According to DFT (r2SCAN), BeW3N6 (R3m) has a formation energy of -0.54 eV/atom.
At the DFT (r2SCAN) level, TaNiSi (P-62m) shows a bulk modulus of 230 GPa.
According to DFT (r2SCAN), tetragonal NaFeN2 (I-42d, #122) has a density of 3.61 g/cm³, a cohesive energy of 3.84 eV/atom and a states at Fermi level of 0.336 per eV per atom.
According to r2SCAN+D4, triclinic Si3Br2Cl5 (P-1, #2) has a volume of 28.1 Å³/atom.
According to DFT (PBEsol), tetragonal RbMn2PTe (I4mm, #107) has a lead of the best altermagnetic order over the best other of 6.2 meV per magnetic atom, a mean altermagnetic splitting of 0.285 eV and a largest altermagnetic splitting of 0.80 eV.
At the DFT (r2SCAN) level, Na3LaBr6 (R3) shows a density of 3.52 g/cm³, an energy above competing phases of 29 meV/atom and a cohesive energy of 3.49 eV/atom.
At the DFT (r2SCAN) level, orthorhombic SrRhO3 (Imma, #74) shows a mass that the first step gives off as O2 of 1.7 %.
According to DFT (PBE), tetragonal BaPd2Si2 (I4/mmm, #139) has a density of 6.22 g/cm³, an energy above competing phases of 54 meV/atom, a cohesive energy of 4.34 eV/atom and a states at Fermi level of 0.58 per eV per atom.
According to r2SCAN+rVV10 with independent particles and G0W0's gap, where absorption reaches 1 per μm, hexagonal K5NaP2 (P-6m2, #187) (gap: G0W0, wavelength: 589, thickness: 500) (remark: by direct transitions alone, 0.34 eV above the indirect gap) has a photon energy at which absorption reaches 1 per μm of 1.35 eV.
At the hybrid DFT (HSE06) level, triclinic PbSn2F6 (P-1, #2) shows a calculated band gap of 4.07 eV.
At the hybrid DFT (HSE06) level, rhombohedral KCu2P (R-3m, #166) shows a calculated band gap of 2.06 eV.
At the hybrid DFT (HSE06) level, monoclinic CsAgTiO3 (C2/c, #15) shows a magnetic moment of 0.00 μB/atom.